When the initial uptake of bis(ethylcyclopentadienyl)ruthenium after the inhibitor bis(dimethylamino)dimethylsilane (100 Pa; a layer with a one-molecule gap in each cell wherever it stays, which leaves SiOCH with none) on amorphous WO3 with 4.1 OH per nm² (a model of tungsten's native oxide) versus methylated amorphous SiO2 (a model of SiOCH), with 2.8 Si-CH3 and 1.4 OH per nm² (precursor at 10 Pa) is calculated with transition-state theory on r2SCAN+rVV10 (no better than guessing on published processes) (remark: this method missed its lab check on sticking probabilities; first steps on ideal surfaces, not a film's selectivity; one patch of a glass that a learned potential made; the slab may have a lower form; this approach missed its lab check on selectivity; uptake on SiOCH may be too high; uptake on oxidised W is rough), the log10 of the uptake rate on oxidised W over that on SiOCH at 250 °C is 5.1 and the log10 of the uptake rate on oxidised W over that on SiOCH at 350 °C is 3.4.